Calculated properties

DFT-r2SCAN predicts that a C vacancy near the interface of SiO2 on 4H-SiC(11-20) (at a depth of 2.2 Å in the 4H-SiC from interface 2, site bound to 4 Si) (remark: one site in one model; the defect moves or rebonds away from this site; the same calculation in HSE06 missed its lab check) has an ε(+1/0) − E_VBM, 4H-SiC of 1.29 eV.